Calculated properties

clean monoclinic ZrO2(001) surface, etch step *ZrF3 + HF(g) → *ZrF3-F + H (on 1 F) (HF splitting its H-F bond; once the site has reacted with 3 HF), supercell cross-section 1.07 nm² | RPBE//r2SCAN+rVV10 (remark: not checked against measurements; the surface is metastable, as it has a lower form) | forward barrier from the adsorbed state: 0.92 eV | relative TS energy (separated reactants = 0): 0.54 eV
clean m-HfO2(-111), ligand transfer O* + BBr3 → O-BBr2* + Br*, which hands Br to a top Hf atom (originally bonded to 6 O), 1.31 nm^2 surface supercell | RPBE//r2SCAN+rVV10 (remark: not checked against measurements; a higher saddle may lie on the way) | activation energy Ea, referenced to the adsorbed state: 0.25 eV
H-terminated Si(100)-(2×1) (one H per dimer atom), etch step (*Si)2(*SiH)SiBr + Br2(g) → (*Si)2SiBr2 + *SiHBr (Br2 breaking the Si-Si dimer bond), supercell cross-section 1.18 nm² | r2SCAN+rVV10 (remark: this method missed its lab check on barriers; a lower path may exist; for an etchant aimed at that atom, though a free one may go elsewhere) | forward barrier from the adsorbed state: 0.46 eV | relative TS energy (separated reactants = 0): 0.09 eV | overall reaction barrier, taken as the greatest climb from any state to one after it: 0.46 eV
adsorbate-free α-Al2O3(0001) surface, reaction SiCl3* → SiCl2* + Cl* (further dissociation; following Si2Cl6 → SiCl3* + SiCl3*; the grafted Si is bonded to one O of the surface; SiCl3 = trichlorosilyl), periodic surface cell, 1.37 nm² | HSE06-D3(BJ)//r2SCAN+rVV10 (remark: not checked against measurements) | energy barrier measured from the start of the path: 0.13 eV | activation energy for the back reaction: 0.00 eV
low quartz SiO2(10-10) with 7.6 vicinal silanols per square nanometre, etch step (*O)2SiF2 + HF(g) → (*O)SiF3 + *OH (HF breaking the Si-O back bond; once the site has reacted with 1 HF), supercell cross-section 1.31 nm² | HSE06-D3(BJ)//r2SCAN+rVV10 with a CCSD(T) cluster correction (remark: r2SCAN+rVV10 missed its lab check on barriers) | forward barrier from the adsorbed state: 1.79 eV | relative TS energy (separated reactants = 0): 1.09 eV | energy barrier for the reverse reaction: 1.32 eV
hydrogen-passivated (2×1) reconstruction of the germanium (001) surface, outside the reaction site, reaction H* + Br* → HBr(g) (recombinative desorption) at neighbouring atoms of two dimers in one row (Ge-H and Sn-Br), periodic surface cell, 2.56 nm² | rev-vdW-DF2//r2SCAN+rVV10 (remark: r2SCAN+rVV10 missed its lab check on barriers; no saddle was found) | ΔE‡: 1.90 eV | overall energy barrier including desorption (largest rise from any state to a later one): 1.90 eV
(010)-oriented β-Ga2O3 with a hydroxylated surface, 5.8 terminal and 5.8 bridge-bonded OH per nm², reaction OH* + AcOH → OAc* + H2O (surface group's replacement), periodic surface cell, 1.37 nm² | rev-vdW-DF2//r2SCAN+rVV10 (remark: not checked against measurements) | Ea (relative to the adsorbed state): 0.00 eV | saddle-point energy relative to the separated reactants: -1.13 eV | ΔE‡_rev (adsorbed products): 0.00 eV | overall energy barrier including desorption (largest rise from any state to a later one): 0.60 eV
(01-12) InF3 surface, ligand transfer F* + BBr3 → Br* + BFBr2, which hands Br to a top In atom (originally bonded to 6 F), 1.17 nm^2 surface supercell | r2SCAN+rVV10 (remark: this method missed its lab check on barriers; no saddle was found) | activation energy Ea, referenced to the adsorbed state: 0.43 eV
fluorinated bixbyite In2O3(111), with 3.4 F per nm², ligand transfer F* + SiBr4 → Br* + SiFBr3, which hands Br to a top In atom (originally bonded to 3 O and 3 F), 1.78 nm² cell | HSE06-D3(BJ)//r2SCAN+rVV10 (remark: r2SCAN+rVV10 missed its lab check on barriers; a higher saddle may lie on the way; a lower path may exist; the barrier may be largely the molecule's release from another site; the reagent may bind far more strongly at the surface's O) | activation energy Ea, referenced to the adsorbed state: 1.18 eV | overall barrier including desorption (largest rise from any state to a later one): 1.18 eV
Cl-terminated Ge(100)-(2×1) (one Cl per dimer atom), etch step (*Ge)2GeCl2 + HF(g) → (*Ge)GeCl2F + *GeH (HF breaking the Ge-Ge back bond; once the site has reacted with 1 Cl2), supercell cross-section 1.28 nm² | rev-vdW-DF2//r2SCAN+rVV10 (remark: r2SCAN+rVV10 missed its lab check on barriers; includes the strain of a crowded layer) | forward barrier from the adsorbed state: 0.71 eV | relative TS energy (separated reactants = 0): 0.41 eV | energy barrier for the reverse reaction: 0.93 eV | overall reaction barrier, taken as the greatest climb from any state to one after it: 0.71 eV
amorphous-phase InGaZnO4, reaction Ga-O + CH3OH → Ga-OCH3 + H-O of one molecule with one Ga-O bond, for one 1.84 Å Ga–O bond chosen for its low-energy transition state, attacked Ga coordinated by 4 O, leaving O by 3 Ga, Ga–O–Ga angles 114° and 152° to that bond | PBE0-D3(BJ) on r2SCAN+rVV10 geometries (remark: barely checked against measurements; a learned potential made the glass; other bonds change too; probably about 0.2 eV too low, to judge by coupled cluster on molecules; the search is unsure in glasses with a metal; includes the molecule's move from another atom, where it may react more easily; the attacked bond doesn't fully break; a higher saddle may lie on the way) | Ea (from the molecule's lowest state next to the bond): 0.46 eV
(0001) face of β-Si3N4 bearing 6.0 NH2 and 6.0 NH per 100 Å², reaction N-SiHCl2* + NH2 → N-SiCl2* + NH3 (hydrogen abstraction by a radical; following N-H* + SiHCl3 → N-SiHCl2* + HCl; the grafted Si is bonded to one NH of the surface), slab area 1.50 nm² per cell | RPBE//r2SCAN+rVV10 (remark: not checked against measurements) | forward barrier from the adsorbed state: 0.02 eV | relative energy of the TS (separated reactants = 0): -0.01 eV | ΔE‡_rev (adsorbed products → TS): 1.00 eV | overall energy barrier including desorption (largest rise from any state to a subsequent one): 0.02 eV